DFT results

| formula | symmetry | functional | mean atomic volume [Å^3/atom] |
|---|---|---|---|
| B2GaN2P | I-4m2, no. 119 | r²SCAN | 10 |